Computed values

HSE06 ΔSCF on r²SCAN+rVV10 geometries run on α-cristobalite SiO2(101) surface with 4.9 single silanol groups per nm², surface O atom (bonded to Si, and to Zr of the adsorbate; 0.4 Å below the adsorbate-free surface's top heavy atom) beside reacted Zr(OiPr)4 (turned into C12H29O4Zr (with H from the slab, on O)), coverage 0.61 per nm² (remark: its lab check passed, but had no case like this; other products may be lower) finished: O 1s BE (vs. E_vac of the adsorbate-free surface, one-point calibration to experiment) = 535.68 eV, EB(O 1s) − EB(substrate O 1s) = -2.28 eV
r²SCAN ΔSCF on r²SCAN+rVV10 geometries run on bare monoclinic HfO2(001), surface O atom (bonded to 2 Hf, and to Si of the adsorbate; level with the adsorbate-free surface's top heavy atom) beside intact adsorbed SiF4, coverage 0.95 per nm² (remark: its lab check passed, but had no case like this; the surface is metastable, as it has a lower form; at best metastable, as a reacted form is lower; a bond of the surface opens) finished: O 1s BE (vs. E_vac of the adsorbate-free surface, one-point calibration to experiment) = 537.43 eV, EB(O 1s) − EB(substrate O 1s) = 1.38 eV, O 1s initial-state shift vs. the substrate line = 0.51 eV, final-state term of ΔEB(O 1s) relative to the substrate peak = 0.87 eV
PBEsol ΔSCF on r²SCAN+rVV10 geometries run on hydroxylated α-Al2O3(0001), with 15.3 bridging OH per nm², surface O atom (bonded to 2 Al, and to Zn of the adsorbate; level with the adsorbate-free surface's top heavy atom; one of 2 alike) beside the adsorbed product of the step O-H* + O-ZnEt* → (O)2Zn* + C2H6 (earlier: ZnEt2 binds at O-H and loses Et as C2H6), coverage 0.73 per nm² (remark: its lab check passed, but had no case like this; the product may have lower forms) finished: O 1s BE (vs. E_vac of the adsorbate-free surface, one-point calibration to experiment) = 533.92 eV, EB(O 1s) − EB(substrate O 1s) = -0.42 eV